With DFT (PBE), we obtain for Sr2SnRuO6 [I4/m] (remark: not the ground state; doubtful: the cell and its end members may not have kept one structure) a ΔH_mix relative to SrRuO3 (I4/mcm) and SrSnO3 (I4/mcm) of 45.69 meV/atom.
Calculations on a neutral silicon monovacancy (next to 1 Co and 5 Pt) in CoPt3Si4 [Pm, #6] (supercell size: 32 atoms) with DFT (PBE) yield a density of states within about 0.4 eV of the Fermi energy of 0.295 states/eV per atom.
Calculations on boron replacing silicon (site 3 of 3) in Si3C [Imm2, #44] (1 in every 24 substituted) with DFT (PBEsol) yield a density of states within about 0.4 eV of the Fermi energy of 0.148 states/eV per atom.
Calculations on a 2D slab of BaSnF4 [P4/nmm, #129] (thickness 1 layer) with PBE0@PBE yield a computed minimum direct band gap of 6.382 eV.
Calculations on AgCu2Sn(11-20) surface [P-6m2, #187] (4.1 Å slab) with rev-vdW-DF2 (remark: doubtful) yield a work function φ of 4.52 eV.
Calculations on aluminum replacing silicon in Ti2SiGe [Pmmm, #47] (25% Al-doped) with DFT (PBEsol) yield a density of states within about 0.4 eV of the Fermi energy of 0.657 states/eV per atom.
With DFT (PBEsol), we obtain for a neutral carbon-on-nitrogen antisite in Hf2CN [R-3m, #166] (supercell size: 28 atoms) a density of states within about 0.4 eV of the Fermi energy of 0.216 states/eV per atom.
Calculations on a 2D slab of BiTeCl [P63mc, #186] (2-layer-thick film) with r2SCAN+D3(BJ) (remark: doubtful) yield a VBM depth below vacuum of 7.09 eV.
Calculations on PtSeTe [P3m1, #156] with DFT (PBE) (remark: doubtful) yield a density of states within about 0.4 eV of the Fermi energy of 0.324 states/eV per atom.
With DFT (PBEsol), we obtain for Mg5Cd [P-62m, #189] a computed Eg of 0.00 eV.
With DFT (PBEsol), we obtain for chlorine replacing selenium in a sheet of WMoS2Se2 (+2.25% in-plane biaxial strain, 12.5% Cl doping) a separation of the outermost nuclei along the surface normal of 3.314 angstrom, an average distance from the dopant site to its 3 nearest neighbors of 2.494 angstrom and a per-atom area change ΔA/A0 of 0.000 %.
Calculations on a neutral magnesium-on-gold antisite in Mg6AuAg [P4/mmm, #123] (32-atom supercell, elemental reference states) with DFT (PBEsol) yield an energy of formation of 1.74 eV.
With DFT (LDA), we obtain for a sheet of InTe [R3m] (1 layer) a VBM depth below vacuum of 5.42 eV.
With PBE+D3, we obtain for face-centered cubic Ag(111) surface (21.1 Å slab) a computed Eg of 0.00 eV. In the lab, bulk Ag (Fm-3m) shows a band gap of 0 eV (a metal, no gap).
With DFT (LDA), we obtain for mercury replacing gallium in Li2IrGa [F-43m, #216] (1 in every 8 substituted) (remark: doubtful: it includes the strain energy of another functional's geometry) an energy of substitution of 1.15 eV.
With DFT (LDA), we obtain for GeCSn14 [F-43m, #216] a density of states within about 0.4 eV of the Fermi energy of 0.254 states/eV per atom.